Computed values

Compound & Space group & System & Method & Remark & Result \\
\hline
MgAgAs-type ScAuSn & - & pressure: 3 GPa & DFT (PBEsol) & without LO-TO splitting & highest zone-center phonon 220 cm-1 \\
Sc₄RuIr₃ & Im-3m, #229 & - & DFT (PBEsol) & - & bulk modulus 179 GPa \\
RuIrNiAl₃ & P3m1, #156 & in the unit cell of RuCoNiAl₃ & optPBE-vdW & - & density of states within about 0.2 eV of the Fermi level 0.439 states/eV per atom \\
MgScInAl & Pmmm & - & hybrid DFT (HSE06) & - & formation energy -0.38 eV/atom \\